Relaxed structures from a DFT study of one impact of a neutral 50 eV Ar atom on a rearranged form of amorphous SiO2 with F; incident along the normal, on a line that passes 0.81 Å from F at the top and 1.47 Å from Si 1.3 Å below the top

They can include metastable forms, forms that only their symmetry keeps from distorting, and reference structures, such as a clean host or a free molecule. Many lattices were held, and may come from another functional. Learned potentials proposed many of the starting structures, and made any amorphous part.

A slab after an impact (1 Ar, 12 F, 12 H, 108 O and 58 Si atoms), relaxed in r2SCAN with the first 38 atoms held:
191
Lattice="11.8639 12.0409 0 -12.2324 12.0409 0 0 0 24.7" pbc="T T F"
H -5.553 8.504 2
H 6.495 8.504 2
H 1.397 2.37 2.221
H -0.609 11.547 2.235
H 1.212 14.411 2.221
H -6.341 16.294 2.189
H 5.707 16.294 2.189
H -0.793 23.588 2.235
O 0.269 11.59 2.618
O 0.085 23.631 2.618
O 0.771 2.226 2.933
O 0.587 14.267 2.933
O -4.071 15.686 3.092
O 7.977 15.686 3.092
H -1.415 4.226 3.212
H -1.599 16.267 3.212
Si -5.477 8.685 3.449
Si 6.571 8.685 3.449
Si -5.627 15.999 3.436
Si 6.421 15.999 3.436
O -4.856 10.182 3.744
O 7.192 10.182 3.744
Si -11.461 12.805 3.654
Si 0.587 12.805 3.654
H 2.94 4.14 3.884
H 2.756 16.181 3.884
Si -2.604 3.98 4.027
Si -2.789 16.021 4.027
O -4.499 7.546 4.092
O -6.972 8.57 4.086
O 5.076 8.57 4.086
O -6.291 14.709 4.147
O 5.757 14.709 4.147
O -4.683 19.587 4.092
O -9.996 12.446 4.21
O 2.052 12.446 4.21
O -5.744 17.223 4.481
O 6.304 17.223 4.481
O 8.876 12.179 4.525
O -3.183 12.183 4.559
O -0.394 0.843 4.783
O -2.949 5.396 4.782
O -0.573 12.878 4.78
O -3.132 17.437 4.781
O -2.363 2.672 4.941
O -2.527 14.712 4.935
Si -4.366 6.179 4.968
O -8.09 10.76 5.042
Si -4.151 10.944 5.006
Si 7.908 10.956 5.015
Si -4.549 18.22 4.969
O 3.842 10.669 5.12
Si -2.087 13.188 5.245
Si 9.951 13.189 5.236
Si 2.744 4.237 5.297
Si 2.622 16.349 5.292
Si 4.297 9.148 5.398
Si -7.74 9.226 5.377
Si 3.031 12.036 5.443
Si -8.94 12.092 5.398
O 2.453 17.931 5.487
O 2.45 5.779 5.617
Si -7.033 14.65 5.606
Si 4.995 14.572 5.589
O 4.135 13.206 5.658
O -7.855 13.267 5.651
O 2.732 20.493 5.72
O 2.953 8.314 5.768
O -3.199 9.92 5.848
O 1.549 3.32 5.917
O 8.856 9.948 5.885
O 4.009 15.807 5.931
O -8.063 15.851 5.917
O -5.319 11.479 6.027
O 1.343 15.597 5.955
O 6.807 11.577 6.077
O -4.544 6.422 6.545
O -4.717 18.47 6.545
Si 2.751 6.965 6.647
Si 2.59 19.107 6.559
O 5.331 8.931 6.665
O -6.79 9.04 6.716
O 2.132 11.818 6.783
O -9.768 11.857 6.759
O 6.107 14.646 6.753
O -5.959 14.873 6.791
O -2.076 13.097 6.876
O 9.91 13.095 6.869
O -0.696 3.342 7.317
Si 0.921 3.233 7.417
O -0.86 15.416 7.378
O 3.945 18.854 7.442
O 4.149 6.715 7.458
Si -3.021 9.737 7.452
Si 9.053 9.769 7.493
Si 0.754 15.409 7.456
O 1.288 19.127 7.518
O -3.464 15.275 7.573
O 8.539 15.254 7.648
O 1.502 7.049 7.683
Si -5.292 11.58 7.657
Si 6.765 11.588 7.715
Si -1.917 2.402 7.809
O -3.074 8.181 7.824
Si -2.079 14.453 7.804
O -3.242 20.246 7.829
O -1.592 10.306 7.916
Si -4.888 14.608 7.944
Si -4.133 6.982 7.997
Si 5.108 7.937 7.953
Si -6.961 8.008 7.989
Si 7.114 14.569 7.983
Si -4.302 19.045 7.991
O -1.765 22.38 8.011
O 1.324 1.812 8.055
O -4.661 13.007 8.07
O 1.298 14.023 8.059
O -4.276 10.449 8.213
O 7.773 10.444 8.246
Si -10.219 12.398 8.21
Si 1.685 12.465 8.206
O 1.464 4.469 8.327
O 7.363 12.984 8.307
O 5.278 11.445 8.351
O -6.742 11.456 8.361
O 1.2 16.641 8.411
O -5.56 7.47 8.599
O 6.501 7.456 8.611
Si 0.768 18.174 8.723
O -0.642 6.031 8.809
Si 0.977 5.96 8.775
O -11.257 11.3 8.775
O 0.398 11.721 8.83
O -0.842 18.322 8.812
O -3.343 5.956 8.979
O -3.509 18.042 8.983
O 4.293 8.736 9.084
O -7.749 8.727 9.194
O 2.938 12.345 9.215
O -8.956 12.526 9.213
Si -0.87 10.83 9.267
Si -0.793 22.716 9.267
O -1.751 2.032 9.367
O -1.934 14.067 9.363
O -5.323 15.098 9.426
O 6.507 15.1 9.395
Si 4.404 11.882 9.671
Si -7.528 11.962 9.705
Si -1.934 6.087 9.784
Si -2.119 18.185 9.797
O 1.461 18.614 10.109
O -0.483 21.354 10.085
O 1.633 6.304 10.217
O -0.339 9.585 10.162
O -1.979 11.605 10.17
O 10.713 11.711 10.277
O 5.14 13.115 10.41
O -6.645 13.07 10.471
Si -1.036 1.247 10.575
F 0.494 1.658 10.622
O -1.892 7.461 10.631
Si -2.416 13.109 10.571
Si 6.488 13.973 10.575
F -1.974 16.858 10.633
Si 4.212 9.079 10.653
Si -7.881 9.166 10.736
Si -5.396 14.068 10.687
F -1.817 4.866 10.78
O 4.253 10.69 10.758
O -7.782 10.771 10.773
O -2.129 19.425 10.838
O -4.001 13.252 10.869
O 2.856 8.461 11.254
Si -0.9 8.557 11.28
F 5.459 8.468 11.403
Si -1.057 20.525 11.354
O 2.596 20.67 11.362
Si 1.808 7.26 11.515
Si 1.646 19.372 11.518
F -6.694 8.577 11.587
O 7.528 13.785 11.654
Ar 5.301 17.029 11.821
F -1.635 13.504 11.883
F -1.612 1.592 11.976
O 0.373 7.848 11.966
F -5.675 14.916 11.979
O 0.205 19.826 12.094
F -1.727 9.324 12.375
F -1.776 21.485 12.367
F 2.292 18.36 12.541
F 2.358 6.417 12.722
